Task: estimate the HSE06+D3(BJ) result for uranium nitride chloride (UNCl) (P4/nmm).
Answer: net moment 0.7 μB per atom

Q: What does PBEsol give for AgEuTeF (P4/nmm)?
A: The net moment is 1.7 μB per atom.

Task: estimate the r2SCAN result for Ir3Si4 (R-3m).
Answer: density of states within about 0.2 eV of the Fermi level 0.263 states/eV per atom

Q: What does WC give for AgK2F3 (P-3m1) (remark: without LO-TO splitting)?
A: The top optical phonon is 280 cm⁻¹.

Q: What does LDA give for Al3In2N5 (Immm) (remark: doubtful)?
A: The hole mass (harmonic mean over directions) is 0.584 m_e.

Q: What does r2SCAN+D3(BJ) give for butter of arsenic (AsCl3) (R-3) (pressure: 3 GPa)?
A: The volume is 24 Å³ per atom.

Task: estimate the PBE+U result for FeMnCr2O6 (C2/c).
Answer: volume 11 Å³ per atom

Task: estimate the MS-PBEl result for In12Mn (Im-3).
Answer: net moment 0.3 μB per atom